Computed values

At the ωB97M-V/SMD//B3LYP-D4 level, the first intermediate in the aqueous oxidation of the Ga-P bond of Ga(OH)2(H2O)-PH2 (a cluster model of GaP) by HO2⁻ (3 further explicit waters, etchant at 1 mol/L, multistep oxidation; at this point: with the bond whole and no new group other than water on the metal after the oxidant has split) shows a Ga-P Wiberg bond order (bond to the leaving group) of 0.64, an intrinsic atomic orbital charge on the central Ga of 1.16 e and an intrinsic atomic orbital charge on the leaving P of 0.83 e. According to a collision-limit estimate on ωB97M(2)//PBE0-D3(BJ), the gas-phase reaction SeMe(vinyl) → SeMe + vinyl (remark: not checked against measurements) has a log10 of an upper bound on the high-pressure rate constant in s⁻¹ (200 °C) of -15.9, a log10 of an upper bound on the high-pressure rate constant in s⁻¹ (300 °C) of -9.8 and a log10 of an upper bound on the high-pressure rate constant in s⁻¹ (400 °C) of -5.6. At the HSE06 (relaxed in HSE06) level, a-Ga-Zn-O (Ga:Zn = 1:2) containing an H_i defect (independent structural model 7 with 156 atoms) (remark: a learned potential made the glass; the activation energy is too high, to judge by measurements) shows a long-range migration barrier from the deepest site (charge +1) of 1.43 eV. According to harmonic transition-state theory on optB88-vdW//rev-vdW-DF2, Ta(HBr)NBr2* → TaNBr2* + HBr* on the N-terminated ε-TaN(10-11) surface (remark: the same calculation in rev-vdW-DF2 missed its lab check on barriers; no saddle, as the path falls straight to the products) has a log10 of the forward rate constant in s⁻¹ (200 °C) of 12.0, a log10 of the forward rate constant in s⁻¹ (300 °C) of 12.0, a log10 of the forward rate constant in s⁻¹ (400 °C) of 12.0 and a log10 of the backward rate constant in s⁻¹ (300 °C, per site at unit coverages) of 5.7. At the r²SCAN+rVV10 with HSE06 band edges level, a Sn-on-Se substitution (Sn_Se) in orthorhombic GeSe (optimal growth conditions for doping, Sn at -0.51 eV and Se at -0.45 eV on a chemical-potential scale where the pure elements are 0) (remark: not checked against measurements) shows a formation energy with Fermi level at valence band top (charge 0) of 2.22 eV, a formation energy with Fermi level at valence band top (charge -1) of 2.96 eV, a formation energy with Fermi level at valence band top (charge -2) of 3.76 eV and a formation energy with Fermi level in mid gap of 2.22 eV. At the r²SCAN level, a pair made of a P-on-Si substitution and interstitial H (P_Si–H_i) in low quartz (SiO2) (charge 0, atom: P with 1 H at 1.40 Å and 4 O at 1.59 to 1.67 Å, part of the defect) shows a Bader charge of P (ground state) of 3.58 e. At the r²SCAN level, a Zn atom (neighbours O at 1.94, 1.98, 1.99 and 2.44 Å; H at 1.78 Å; nearest metal Ga at 2.92 Å; 1.78 Å from the defect) at an O vacancy holding two H (charge 0; as two H on metals; the missing O was bonded to 2 In and 1 Zn; nearest metals In at 2.1 Å, In at 2.5 Å, Zn at 2.5 Å, Zn at 2.6 Å and Zn at 3.7 Å) in amorphous InGaZnO4 with a low mass density of 4.75 g cm⁻³ (remark: such values missed their lab check; a learned potential made the glass) shows a quadrupole coupling C_Q of ⁶⁷Zn of 14.3 MHz and a field-gradient asymmetry η of 0.77. According to DD-r²SCAN, substitutional Ti (Ti_Ge) in Ge (N↑ − N↓ equivalent to 1 μB at q = -1 and 2 μB at q = -2, higher-lying local minimum at q = -1) (remark: it has rearranged away from the named sites; a lower state was found; one charge would lose its carrier to a band; this level is far from its measurements; such values missed their lab check) has a relaxation energy (charge -1, from the geometry of charge -2) of 0.06 eV, a Huang Rhys factor (charge -1, from the geometry of charge -2) of 5.2, an effective phonon energy (charge -1, along the -1/-2 configuration coordinate) of 12 meV, a relaxation energy (charge -2, from the geometry of charge -1) of 0.06 eV, a Huang Rhys factor (charge -2, from the geometry of charge -1) of 5.1 and an effective phonon energy (charge -2, along the -1/-2 configuration coordinate) of 11 meV.